{"compound": "atomic S adsorbed on α-cristobalite SiO2(101) with 4.9 single silanols per nm²", "system": "coverage 0.61 per nm²", "method": "rev-vdW-DF2//r²SCAN+rVV10", "remark": "the same calculation in r2SCAN+rVV10 missed its lab check; at best metastable, as a reacted form is lower in r2SCAN+rVV10; a bond of the surface opens", "E_slab+ads − E_slab − E_ads,free [eV]": -0.95}
{"compound": "NH3 adsorbed on CH3-terminated Si(111), with one CH3 on each top Si atom", "system": "coverage 0.87 per nm², intact", "method": "r²SCAN+rVV10", "remark": "not checked against measurements", "E_slab+ads − E_slab − E_ads,free [eV]": -0.13}